Simulation summary

compound, symmetry, system, method, remark, result
TaVSi, P-62m, -, r²SCAN, -, mean density of states in a window of roughly ±0.4 eV centred on EF 0.416 states/eV per atom; spin polarization around the Fermi energy -22.25 %; Hill shear modulus 126.2 GPa; Hill Young's modulus EH 314.8 GPa; elastic constant C11 371.1 GPa; elastic constant C12 118.3 GPa
Au2CuGa2 intermetallic, Fmm2, -, r²SCAN, -, mean density of states in a window of roughly ±0.4 eV centred on EF 0.292 states/eV per atom
Ta3W2, I4/mmm, "Mo substituting for W, 1 in 10", HSE06, -, mean density of states in a window of roughly ±0.4 eV centred on EF 0.768 states/eV per atom
Sr2Rh4Sn3Sb, C222, "Pb substituting for Sn (5-fold site), 1 in 9", LDA, -, mean density of states in a window of roughly ±0.4 eV centred on EF 0.584 states/eV per atom
CaMgLa4Se5S, Pm, -, MS-PBEl, -, mean density of states in a window of roughly ±0.4 eV centred on EF 0.369 states/eV per atom; enthalpy of mixing ΔH_mix from the P2/m end members CaMgLa4S6 and CaMgLa4Se6 14.00 meV per atom
CaMg4Rh, Pmma, "neutral Ca vacancy, 48-atom cell", PBEsol, -, mean density of states in a window of roughly ±0.4 eV centred on EF 0.534 states/eV per atom
RhAg5Au3 intermetallic, Imm2, -, PBEsol, -, mean density of states in a window of roughly ±0.4 eV centred on EF 0.502 states/eV per atom; enthalpy of mixing ΔH_mix from the I4/mmm end members RhAu8 and RhAg8 -42.85 meV per atom
AlB2-type BaGa2, -, "neutral H interstitial (H_{i}), 24-atom supercell", HISS+SOC, -, mean density of states in a window of roughly ±0.4 eV centred on EF 0.386 states/eV per atom
CrB-type ScSi, Cmcm, "Bi substituting for Sc, 25% Bi", r2SCAN+SOC, -, mean density of states in a window of roughly ±0.4 eV centred on EF 0.481 states/eV per atom
MnPtNi2, P4/mmm, -, N12, -, mean density of states in a window of roughly ±0.4 eV centred on EF 1.092 states/eV per atom; spin polarization around the Fermi energy 10.21 %; largest local spin magnetic moment μ_spin 3.330 μ_B
pyrite-type PdSe2, -, "Re-for-Pd substitution (Re_{Pd}), 1/8 substitution", r²SCAN, -, mean density of states in a window of roughly ±0.4 eV centred on EF 0.536 states/eV per atom
Ca2MgZn3 intermetallic, P63/mmc, "neutral Mg vacancy (V_{Mg}), 36-atom supercell", PBEsol, -, mean density of states in a window of roughly ±0.4 eV centred on EF 0.572 states/eV per atom
magnesium zirconium indium carbide MgZr4InC2, P-6m2, "neutral Mg vacancy (V_{Mg}), 32-atom supercell", r2SCAN+SOC, -, mean density of states in a window of roughly ±0.4 eV centred on EF 0.482 states/eV per atom
Pt2B, Fddd, "neutral H interstitial, 24-atom cell", r²SCAN, -, mean density of states in a window of roughly ±0.4 eV centred on EF 0.253 states/eV per atom
TiCuAl4 intermetallic, I4/mmm, -, HSEsol, -, mean density of states in a window of roughly ±0.4 eV centred on EF 0.592 states/eV per atom
Fr2TaCl6, Fm-3m, "Br substituting for Cl, 1 in 24", r²SCAN, -, mean density of states in a window of roughly ±0.4 eV centred on EF 0.842 states/eV per atom
SrCaBi6 intermetallic, P4/mmm, "Ge-for-Bi substitution (Ge_{Bi}) (next to 8 Bi and 4 Sr), 1/24 substitution", HISS, doubtful, mean density of states in a window of roughly ±0.4 eV centred on EF 0.426 states/eV per atom
Co4FeNi3 intermetallic, P-6m2, -, PBEsol, -, mean density of states in a window of roughly ±0.4 eV centred on EF 1.035 states/eV per atom; spin polarization around the Fermi energy -49.85 %; largest local spin magnetic moment μ_spin 2.480 μ_B; magnetocrystalline anisotropy energy E_MCA (positive favors an easy axis) 0.036 meV per atom; magnetocrystalline anisotropy constant K (K > 0 for an easy axis) 0.556 MJ/m³; μ_orb of the most magnetic element 0.047 μ_B
Zr4V2C3N3, P3m1, -, optB86b-vdW, -, mean density of states in a window of roughly ±0.4 eV centred on EF 0.466 states/eV per atom; spin polarization around the Fermi energy 19.48 %; largest local spin magnetic moment μ_spin 1.042 μ_B
Ag2Cu7Al3, Imm2, "neutral Ag-on-Al antisite (next to 2 Ag and 10 Cu), 36-atom cell", r2SCAN+D4, -, mean density of states in a window of roughly ±0.4 eV centred on EF 0.281 states/eV per atom
CaMg8Cu4 intermetallic, C2/m, "neutral Mg vacancy (V_{Mg}) (12-fold site), 26-atom supercell", r²SCAN, -, mean density of states in a window of roughly ±0.4 eV centred on EF 0.402 states/eV per atom
manganese gold carbide Mn2AuC, R-3m, "Li-for-Au substitution (Li_{Au}), x_Li = 25%", PBEsol, -, mean density of states in a window of roughly ±0.4 eV centred on EF 0.738 states/eV per atom; spin polarization around the Fermi energy -4.15 %; total magnetization of the cell 17.86 μ_B; largest local spin magnetic moment μ_spin 2.294 μ_B
Sr3Zn2Sn2, Immm, -, optB86b-vdW, -, mean density of states in a window of roughly ±0.4 eV centred on EF 0.513 states/eV per atom
calcium gold indium germanide Ca3AuIn3Ge2, P31m, -, HSE06, -, mean density of states in a window of roughly ±0.4 eV centred on EF 0.168 states/eV per atom
Hf2Ge, I4/mcm, "La substituting for Hf, 1 in 16", vdW-DF3-opt2, -, mean density of states in a window of roughly ±0.4 eV centred on EF 0.526 states/eV per atom
ZrPtSe2Te2, P-3m1, "neutral H interstitial (H_{i}), 24-atom supercell", HSE06+D3(BJ), -, mean density of states in a window of roughly ±0.4 eV centred on EF 0.170 states/eV per atom
Mg3YPd4, P4/mmm, "neutral Mg vacancy (site 3 of 3), 32-atom cell", r²SCAN, -, mean density of states in a window of roughly ±0.4 eV centred on EF 0.389 states/eV per atom
lanthanum palladium germanide La3PdGe3, Imm2, "neutral Pd vacancy (V_{Pd}), 35-atom supercell", r²SCAN, -, mean density of states in a window of roughly ±0.4 eV centred on EF 0.693 states/eV per atom
D022 VAl3, I4/mmm, "Co-for-vanadium substitution (Co_{V}), 1/9 substitution", r²SCAN, -, mean density of states in a window of roughly ±0.4 eV centred on EF 0.277 states/eV per atom
Fe5Co4Ni intermetallic, P4/m, -, PBEsol, -, mean density of states in a window of roughly ±0.4 eV centred on EF 0.993 states/eV per atom; spin polarization around the Fermi energy -68.30 %; largest local spin magnetic moment μ_spin 2.701 μ_B
chromium carbide Cr2C, R-3m, "P-for-C substitution (P_{C}), x_P = 14.3%", r²SCAN, -, mean density of states in a window of roughly ±0.4 eV centred on EF 0.871 states/eV per atom
Hf2S, P63/mmc, -, r²SCAN, -, mean density of states in a window of roughly ±0.4 eV centred on EF 0.457 states/eV per atom